Calculated properties

monoclinic MnSO3·3H2O was studied in r2SCAN+U+rVV10 and HSE06, where its static relative permittivity equals 6. CaPO3 (P21/c) was studied in DFT-r2SCAN, where its static relative permittivity equals 6. Na4Zr2Si3O12 (R-3c, rhombohedral) was studied in DFT-r2SCAN, where its static relative permittivity equals 12. Within DFT-r2SCAN, AgAlGeO4 (I-4) is found to have a static relative permittivity of 7.